- wurtzite GaN, defect pair of a calcium-for-gallium substitution and a cadmium-for-gallium substitution, charge +1, spin 3/2, about C1 symmetry, nucleus: N with 2 Ga at 1.91 Å, 1 Cd at 2.16 Å and 1 Ca at 2.25 Å, 3.83 Å from the atom with the most spin: DFT-HSE06 (remark: a state with opposed spins is lower; the ground state is unsure) ¹⁴N Fermi contact hyperfine constant 6.99 MHz, axial part b of the ¹⁴N hyperfine interaction (A∥ = a_iso + 2b) 10.6 MHz, C_Q(¹⁴N) 4.29 MHz, asymmetry parameter η 0.50, atomic spin population (Voronoi partitioning) 0.704 electrons, net s-electron spin within the atom's projector augmented-wave sphere 0.017 electrons
- hexagonal BN, defect pair of an oxygen-for-nitrogen substitution and a boron-site vacancy, at the measured lattice, charge -1, spin 1/2, about C2v symmetry, nucleus: N with 3 B at 1.44 to 1.49 Å, 2.47 Å from the atom with the most spin, mean of 2 alike: DD-PBE0 on HSE06 geometries ¹⁴N Fermi contact hyperfine constant 8.31 MHz, axial part b of the ¹⁴N hyperfine interaction (A∥ = a_iso + 2b) 1.30 MHz, C_Q(¹⁴N) -0.15 MHz, atomic spin population (Voronoi partitioning) 0.020 electrons
- wurtzite AlN (space group P63mc), Zr on Al's site next to interstitial N, charge +1, spin 1/2, about C1 symmetry, nucleus: N with 4 Al at 1.86 to 1.91 Å, 2.79 Å from the atom with the most spin: PBEsol on HSE06 geometries ¹⁴N Fermi contact hyperfine constant 6.24 MHz, axial part b of the ¹⁴N hyperfine interaction (A∥ = a_iso + 2b) 2.02 MHz, C_Q(¹⁴N) -0.36 MHz, atomic spin population (Voronoi partitioning) 0.038 electrons
- β-Si₃N₄, rhenium-for-silicon substitution, charge 0, spin 1/2, about Cs symmetry, nucleus: N with 2 Si at 1.72 Å and 1 Re at 2.04 Å, 2.04 Å from the atom with the most spin: DFT-HSE06 ¹⁴N Fermi contact hyperfine constant -6.59 MHz, axial part b of the ¹⁴N hyperfine interaction (A∥ = a_iso + 2b) 0.91 MHz, C_Q(¹⁴N) -2.50 MHz, asymmetry parameter η 0.18, atomic spin population (Voronoi partitioning) 0.032 electrons, net s-electron spin within the atom's projector augmented-wave sphere -0.002 electrons
- Si2N2O (space group Cmc21), Bi on Si's site, charge -2, spin 1/2, about C1 symmetry, nucleus: N with 3 Si at 1.72 to 1.74 Å, 3.18 Å from the atom with the most spin: PBEsol on HSE06 geometries (remark: this charge is never the stable one) ¹⁴N Fermi contact hyperfine constant 14.9 MHz, axial part b of the ¹⁴N hyperfine interaction (A∥ = a_iso + 2b) 2.00 MHz, C_Q(¹⁴N) -2.16 MHz, atomic spin population (Voronoi partitioning) 0.068 electrons